Simulation summary

## Ca₂In₇Rh₂Sn in #1, two solute atoms near each other
optB88-vdW results
density of states within about 0.4 eV of the Fermi level: 0.297 states/eV per atom

## Ga4PAs2Sb in Amm2, neutral As vacancy, 32-atom cell, from the pure elements
r2SCAN+D3(BJ) results
formation energy: 2.8 eV

## AuBa₂Mg in #123
DFT (PBEsol) results
density of states within about 0.2 eV of the Fermi level: 1.068 states/eV per atom
shear modulus (Hill average): 12.46 GPa
Young's modulus (Hill average): 32.10 GPa
elastic constant C11: 42.46 GPa
elastic constant C12: 18.28 GPa
elastic constant C13: 19.37 GPa

## HfIr₉Sc₂ in #123, neutral oxygen interstitial, 24-atom cell, chemical potentials of the pure elements
GAM results
remark: doubtful: it includes the strain energy of another functional's geometry
formation energy: 1.0 eV

## CaPt₂ in #194, (10-10) slab, 4.6 Å thick film
DFT (PBEsol) results
calculated band gap: 0.0 eV

## Al₂In₂NP₃ in #156, (11-20) slab, 7.7 Å thick film
r2SCAN+D4 results
remark: doubtful: it includes the strain energy of another functional's geometry
surface energy: 0.8 J/m2

## Ge₂O₆TiZr in #160, aluminum dopant on a germanium site (site 2 of 2), substituted fraction x = 1/6
MACE-MPA-0 (machine-learned potential) results
substitution energy: -1.0 eV

## Fe₃Si in #194, (0001) slab, 6.1 Å thick film
v2-sregTM results
magnetic moment: 1.6 μB/atom

## zinc-blende CdS, calcium dopant on a cadmium site, substituted fraction x = 1/16
DFT (PBEsol) results
calculated widest gap near the Fermi level: 1.168 eV
calculated gap between filled and empty levels: 1.168 eV
experiment: undoped CdS (sphalerite, F-43m): band gap = 2.42 eV (298 K)

## M'-LuO₄Ta, strontium dopant on a lutetium site, substituted fraction x = 1/4
r2SCAN meta-GGA results
substitution energy: 4.7 eV

## Al₃As₃GaP in #25, indium dopant on a gallium site, substituted fraction x = 1/4
SCAN+rVV10 results
calculated widest gap near the Fermi level: 1.627 eV
calculated gap between filled and empty levels: 1.627 eV

## Sr2Pt2InSn3 in Cm, (010) surface, 11.1 Å film
r2SCAN meta-GGA results
density of states within about 0.2 eV of the Fermi level: 0.414 states/eV per atom

## AlBiNbO₈Ta in #3
HSE06 hybrid DFT results
calculated band gap: 3.6 eV

## CuHfPt₂ in #139
MS-B86bl results
density of states within about 0.2 eV of the Fermi level: 0.360 states/eV per atom
mean Fermi velocity: 6.024 10⁵ m/s

## Al₈CuTi₃ in #44, neutral missing aluminum atom (site 7 of 8), 24-atom host supercell
r2SCAN meta-GGA results
density of states within about 0.4 eV of the Fermi level: 0.471 states/eV per atom

## Mg3NiO4 in Cmmm
r2SCAN meta-GGA results
formation energy: -2.5 eV/atom

## Br₂SeSr₂ in #166
PET-OMat-S+D3(BJ) (machine-learned potential) results
remark: without LO-TO splitting
highest zone-center phonon: 174 cm-1

## CdCo₂F₆ in #162, gallium dopant on a cobalt site, substituted fraction x = 1/6
DFT (PBEsol) results
remark: doubtful: it relaxed to a cell whose proportions differ from the given one's by over 8%
substitution energy: -2.2 eV

## MgRh2Si in Cmcm, neutral Si vacancy, 24-atom cell
r2SCAN meta-GGA results
mean outward shift of the defect site's first shell of neighbours: -0.018 Å
largest shift of a host atom: 0.123 Å

## CaPd4Au8 in C2/m, neutral Au interstitial, 26-atom cell
DFT (PBEsol) results
density of states within about 0.4 eV of the Fermi level: 0.398 states/eV per atom

## BrCaO in #12, nanosheet, 2L
mBEEF results
ionization potential: 8.1 eV

## Au₃CdCu₁₁La₆Sn₉ in #21
HSE06 hybrid DFT results
density of states within about 0.4 eV of the Fermi level: 0.344 states/eV per atom

## CGe₃Si₂Sn₂ in #35, neutral missing germanium atom (next to 3 Si and 1 Sn), 32-atom cell, chemical potentials of the pure elements
DFT (PBEsol) results
formation energy: 2.6 eV

## Ag2In2SeTe3 in C2, Bi substituting for Te (site 1 of 2), 1 in 12
r2SCAN meta-GGA results
lattice constant a: 13.97 Å
lattice constant b: 6.459 Å
lattice constant c: 6.425 Å
mean distance from the doped site to its 4 nearest neighbours: 2.894 Å
change in volume per atom: 0.298 %

## double perovskite Cl₆Cs₂NaY
DFT-LDA results
bulk modulus: 28 GPa

## PtTa in #51, (001) slab, 9.9 Å thick film
r2SCAN meta-GGA results
mean distance to the nearest neighbour: 2.749 Å
distance between the film's outermost nuclei: 7.902 Å
shortest distance between two atoms: 2.725 Å

## Co₂Ti₃W in #123, neutral missing titanium atom (14-fold site), 24-atom cell, chemical potentials of the pure elements
HSE06 hybrid DFT results
remark: doubtful: it includes the strain energy of another functional's geometry
formation energy: 3.8 eV

## double perovskite Ca₂FeO₆Re, (010) slab, 8.3 Å thick film
DFT (PBEsol) results
remark: doubtful
magnetic moment: 0.3 μB/atom

## CoNi₃Pt₂ in #156
r2SCAN meta-GGA results
density of states within about 0.2 eV of the Fermi level: 0.915 states/eV per atom
spin polarisation near the Fermi level: -64.98 %
shear modulus (Hill average): 95.00 GPa
Young's modulus (Hill average): 248.8 GPa
elastic constant C11: 399.8 GPa
elastic constant C12: 155.8 GPa

## La2NTe in P4/nmm, (100) surface, 9.4 Å film
rMS-RPBEl results
remark: doubtful: it includes the strain energy of another functional's geometry
surface energy: 0.5 J/m2

## AgAuF₆ in #148, mercury dopant on a gold site, substituted fraction x = 1/4
DFT (PBEsol) results
refractive index at 193 nm: 0.920

## NY₅ in #166, (11-20) slab, 3.5 Å thick film
DFT (PBEsol) results
calculated band gap: 0.0 eV